Computed values

Sr2Cu6Sb5 [I4/mmm] by r2SCAN => states at the Fermi level per eV per atom of its element (Sr 4d) 0.18, states at the Fermi level per eV per atom of its element (Cu 3d) 0.095, states at the Fermi level per eV per atom of its element (Sb 5s) 0.025, states at the Fermi level per eV per atom of its element (Sb 5p) 0.32